DFT results

- a-InGaZnO4 (cooling rate 270 K/ps), In atom (bonded to 5 O and 1 H; to 6 O without the defect; 1.93 Å from the defect) at an O vacancy holding one H (charge -1; as H on metal; the missing O was bonded to 1 In, 1 Ga and 1 Zn; nearest metals Zn at 1.6 Å, In at 2.0 Å, Ga at 2.5 Å, Zn at 3.1 Å and Zn at 3.5 Å): r²SCAN (remark: not checked against measurements; a learned potential made the glass; it may ionize in a larger cell; metals trap two of the electrons, and in HSE06 such forms are almost never as stable as charge +1; includes a lasting rearrangement of the glass; without the cell's charged background, about 0.2 eV higher per unit of positive charge; with the core hole its sign may differ) initial-state In 1s core-level binding energy shift relative to the In average in the defect-free film 0.22 eV, initial-state indium 1s core-electron binding energy minus that of the same atom without the defect 0.58 eV